Formula  System  Method  Remark  Nuclear quadrupole coupling constant C_Q of ¹⁷O [MHz]
amorphous InGaZnO4 of low density (5.24 g/cm³)  O atom (bonded to 3 In and 1 Ga; 3.41 Å from the defect) at an O vacancy holding one H (charge -1; as H on metal; the missing O was bonded to 2 In and 1 Ga; nearest metals In at 1.6 Å, In at 2.0 Å, In at 2.9 Å, In at 3.5 Å and Ga at 3.5 Å)  LAK on r2SCAN geometries  such values missed their lab check; a learned potential made the glass; metals trap two of the electrons, and in HSE06 such forms are almost never as stable as charge +1  -3.04